Calculated properties

Calculations on gaseous Co(SiCl3)(CO)4 (name: tetracarbonyl(trichlorosilyl)cobalt) with G0W0@ωB97X-D3(BJ)//ωB97X-D3(BJ) (remark: not checked against measurements) yield a binding energy of occupied level 7 (counted from the highest, with levels of like energy grouped) of 13.3 eV, a binding energy of occupied level 8 (counted from the highest, with levels of like energy grouped) of 14.3 eV, a binding energy of occupied level 9 (counted from the highest, with levels of like energy grouped) of 15.6 eV, a binding energy of occupied level 10 (counted from the highest, with levels of like energy grouped) of 15.8 eV, a binding energy of occupied level 11 (counted from the highest, with levels of like energy grouped) of 16.3 eV and a binding energy of occupied level 12 (counted from the highest, with levels of like energy grouped) of 16.3 eV.
Calculations on tungsten at the Σ27 (115)[1-10] symmetric tilt boundary in face-centered cubic copper (one impurity atom per 1.00 nm²) with DFT-PBEsol (remark: the same calculation in r2SCAN missed its lab check) yield a segregation energy from a substitutional site in bulk Cu (negative if bound) (most stable site) of -0.42 eV.
With DD-r2SCAN, we obtain for the W_Hf–H_i pair in m-HfO2 (overall spin moment 1 μB when the defect charge is 0, 2 μB when it is -1) (remark: such barriers missed their lab check, and real ones can be far lower) a Marcus capture barrier (electron capture at charge 0) of 0.01 eV.
Calculations on As2Se3 in the amorphous state (5 configurations, 105 atoms/cell) with r2SCAN+rVV10 (remark: a learned potential made the glass) yield a density of 4.41 g/cm³.
Calculations on defect complex of an oxygen vacancy and an added nitrogen atom near the a-HfO2/a-SiO2 heterointerface (d_int = 2.0 Å (in a-HfO2, from interface #1)) with HISS (remark: one site in one model; the passivant doesn't stay bonded at the defect; the defect moves or rebonds away from this site; a nearby site is lower; a lower state of another sort isn't counted; includes a wider rearrangement of the stack; an unsure charge correction; the same calculation in HSE06 missed its lab check) yield a transition level above valence band of amorphous HfO2 (+5/+4) of 1.20 eV.
With DFT-r2SCAN, we obtain for Cd_Al in titanium aluminum nitride (TiAlN2) [I4_1/amd] (ordered alloy) (remark: not checked against measurements) a solution energy (against bulk Cd and bulk Al) of 4.69 eV.
Calculations on SiH2Cl2 on unpassivated IrO2(110) (intact molecule, surface coverage 0.83 nm^-2) with r2SCAN+rVV10 (remark: the thin slab distorts; at best metastable, as a reacted form is lower in r2SCAN+rVV10) yield a deformation energy of the surface of 0.15 eV, a deformation energy of the adsorbate of 0.12 eV, an interaction energy of the deformed adsorbate and surface of -2.32 eV, a nonlocal dispersion term of the adsorption energy of -0.50 eV, a zero-point energy change on adsorption of 0.04 eV and a highest harmonic wavenumber of the adsorbate of 2374 cm-1.
With PBEsol on HSE06 geometries, we obtain for the Hf_Zr–O_i pair in monoclinic ZrO2 (charge +1, spin 1/2, about C1 symmetry, nucleus: Zr with 7 O at 2.07 to 2.27 Å, 3.23 Å from the atom with the most spin) (remark: this charge is never the stable one; the isotropic part is numerically unsure by about 3 MHz; the isotropic part lacks core polarization) an isotropic ⁹¹Zr hyperfine coupling a of 3.31 MHz.
Calculations on the reaction Zn(CH3)2(g) → ZnCH3* + CH3* (dissociative adsorption; ZnCH3 goes to the As atom and CH3 to the In atom) at a threefold atom at the trench's edge and the dimer atom that it bears (bare In and bare As) on clean InAs(001)-(2×4)β2 (lateral cell area of 2.96 nm²) with transition-state theory on HSE06-D3(BJ)//r2SCAN+rVV10 (remark: r2SCAN+rVV10 missed its lab check on barriers) yield a log10 of the rate of crossing the barrier in s⁻¹ (from the gas at 1 Torr, per free site, 550 °C) of 4.5, a log10 of the rate of crossing the barrier in s⁻¹ (from the gas at 1 Torr, per free site, 700 °C) of 4.1, a log10 of the rate constant of crossing the barrier in s⁻¹ (from the adsorbed state, 400 °C) of 9.2, a log10 of the rate constant of crossing the barrier in s⁻¹ (from the adsorbed state, 550 °C) of 9.9 and a log10 of the rate constant of crossing the barrier in s⁻¹ (from the adsorbed state, 700 °C) of 10.3.
With LAK on r2SCAN geometries, we obtain for an O atom (bonded to 1 In and 2 Ga at 1.84 to 2.14 Å) in indium gallium oxide (amorphous, 1 In per 5 Ga) (melt-quench model no. 8, without defects) (remark: such values missed their lab check; a learned potential made the glass) a quadrupole coupling C_Q of ¹⁷O of 5.04 MHz.
Calculations on 2H-MoSe2 (P63/mmc) with Zr on 4.17% of the Mo sites (6.7×10²⁰ cm⁻³) (bulk layered crystal, periodic array of neutral dopants, at the undoped r2SCAN+rVV10 lattice, no spin-orbit coupling) with HSE06 on r2SCAN+rVV10 geometries (remark: not checked against measurements; its carriers are neither clearly free nor bound) yield an energy of the conduction valley at 0.25 of the way from K to H relative to the band edge (undoped host) of 0.170 eV, a change on doping in the energy of the conduction valley at 0.25 of the way from K to H relative to the band edge of 0.018 eV and a depth of the valence valley at K below the valence band edge (undoped host) of 0.272 eV.
With CCSD(T)//ωB97X-D3(BJ), we obtain for the gas-phase dissociative ionization e⁻ + TiF4(NCMe) → TiF4⁺ + MeCN + 2 e⁻ (NCMe: acetonitrile) (remark: not checked against measurements; some of this molecule's thresholds have a large triples correction) a thermochemical threshold energy at 0 K of 15.04 eV.